crystal  symmetry  case  method  remark  surface formation energy [J/m2]
Y3ZnGa2  P4/mmm  (110) surface, 5.0 Å film  PBEsol  -  1.18
KHgSe  C2/m  (001) surface, slab thickness = 21.7 Å  r2SCAN  -  0.17
KNaGe₂As₂  P3m1  (11-20) surface, slab thickness = 3.8 Å  LAK  doubtful: it includes the strain energy of another functional's geometry  0.39
CaAuBiSe₃  P2₁/m  (100) surface, slab thickness = 15.1 Å  PBEsol  -  0.48
CdSbSe₂I  C2/m  (110) surface, slab thickness = 7.9 Å  r2SCAN  -  0.17
In₈GaSn₆  R-3  (0001) surface, slab thickness = 12.7 Å  PET-OMAD-S (machine-learned potential)  -  0.40
KPdH  Cmcm  (100) surface, slab thickness = 10.9 Å  MACE-MPA-0 (machine-learned potential)  -  0.31
ScMnSi  P4/nmm  (100) surface, 9.4 Å film  mBEEF  doubtful: it includes the strain energy of another functional's geometry  1.86
TiNi₅Cu₂  I4/mmm  (100) surface, slab thickness = 9.0 Å  HSE06  doubtful: it includes the strain energy of another functional's geometry  2.13
Ti₆CSb₂  Fm-3m  (111) surface, slab thickness = 14.3 Å  PBEsol  -  1.52
InGaZnO₄  R3m  (11-20) surface, slab thickness = 5.0 Å  r2SCAN  doubtful: the cells may differ in a second way, such as a distortion that only some of them made, so their differences needn't come from the stated change  1.36
PdGa₃  Cmcm  (100) surface, slab thickness = 5.1 Å  r²SCAN+SOC  doubtful: it includes the strain energy of another functional's geometry  0.89